DFT results

silicon, Ge–Cr defect pair (Ge_Si–Cr_i), charge +1, spin 5/2, about C2v symmetry, nucleus: Si with 4 Si at 2.33 to 2.42 Å and 1 Cr at 2.47 Å, 2.47 Å from the atom with the most spin, mean of 2 alike / HSE06 hybrid DFT (remark: the isotropic part lacks core polarization) / ²⁹Si principal hyperfine coupling constant (smallest in magnitude): 7.38 MHz / ²⁹Si A-tensor principal component of second-largest magnitude: 7.55 MHz / largest-magnitude principal component of A(²⁹Si): 9.49 MHz